Calculated properties

HSE06+D3(BJ) predicts that a two-dimensional crystal of HfTa₂Te₆ (C2/m) (1 layer) has a density of electronic states g(E) within roughly 0.2 eV on either side of the Fermi level of 0.437 states/eV per atom.
LDA (VWN) predicts that a thin (101̄0)-oriented layer of SnTi₂ (about 8 Å thick, with Ga for the outermost Sn) has a density of electronic states g(E) within roughly 0.2 eV on either side of the Fermi level of 1.380 states/eV per atom and a largest on-site spin moment of 0.000 μ_B.
HSEsol gives Cu₂InPd₈ (100) (C2/m) (13.2 Å film) (remark: doubtful) a density of electronic states g(E) within roughly 0.2 eV on either side of the Fermi level of 0.455 states/eV per atom.
r2SCAN+SOC gives the (001) surface of AuCu3In (Imma) (12.7 Å film) a density of electronic states g(E) within roughly 0.2 eV on either side of the Fermi level of 0.278 states/eV per atom.
r2SCAN gives IrMg₄PtSi₂ (112̄0) (P6̄m2) (4.2 Å film) a density of electronic states g(E) within roughly 0.2 eV on either side of the Fermi level of 0.527 states/eV per atom.
HSE06 gives CoFeNi₃ (100) (I4mm) (3.7 Å film) (remark: doubtful: the cells may be in different spin or electronic states, so their differences needn't come from the stated change) a density of electronic states g(E) within roughly 0.2 eV on either side of the Fermi level of 0.328 states/eV per atom and a spin polarization near the Fermi level of -22.33 %.
HSE06 gives the (110) surface of Ti4FeRh (P4/mmm) (8.5 Å film) a density of electronic states g(E) within roughly 0.2 eV on either side of the Fermi level of 0.649 states/eV per atom.
r2SCAN predicts that a thin (001)-oriented layer of Bi₄Pt₂Rh (about 12 Å thick (on the ordered crystal's own axes), with Sb for the outermost Bi) has a density of electronic states g(E) within roughly 0.2 eV on either side of the Fermi level of 0.536 states/eV per atom.
PBEsol predicts that Ag₄ScY (101) (P4/mmm) (10.0 Å film) has a density of electronic states g(E) within roughly 0.2 eV on either side of the Fermi level of 0.536 states/eV per atom.
PBEsol predicts that Heusler HfNi₂Sn (110) (11.0 Å film) has a density of electronic states g(E) within roughly 0.2 eV on either side of the Fermi level of 0.727 states/eV per atom.
LDA predicts that Heusler InMgNi₂ has a density of electronic states g(E) within roughly 0.2 eV on either side of the Fermi level of 0.560 states/eV per atom and a mean Fermi velocity ⟨vF⟩ of 6.029 10⁵ m/s.
LDA predicts that PSc₂Te₂ (R3̄m) has a density of electronic states g(E) within roughly 0.2 eV on either side of the Fermi level of 0.507 states/eV per atom.
TM gives Cu₃Pd₂Y₂ (110) (C2/m) (7.7 Å film) a density of electronic states g(E) within roughly 0.2 eV on either side of the Fermi level of 0.588 states/eV per atom.
r2SCAN predicts that Co₂Rh₃Ru₃ (112̄0) (R3̄m) (6.6 Å film) has a density of electronic states g(E) within roughly 0.2 eV on either side of the Fermi level of 1.158 states/eV per atom, a spin polarization near the Fermi level of -10.56 % and a largest on-site spin moment of 2.146 μ_B.
HSE06 gives GeNi₂Y (101̄0) (P6₃/mmc) (3.5 Å film) a density of electronic states g(E) within roughly 0.2 eV on either side of the Fermi level of 0.565 states/eV per atom.
r2SCAN gives CFe₂Ge₂ScY (Cm) a density of electronic states g(E) within roughly 0.2 eV on either side of the Fermi level of 0.521 states/eV per atom, a Hill-averaged shear modulus GH of 73.89 GPa, an aggregate Young's modulus Y (VRH) of 186.5 GPa, a ν_VRH of 0.262, a longitudinal sound velocity vl (polycrystalline) of 6.025 km/s and a transverse wave speed cT in a polycrystalline solid of 3.421 km/s.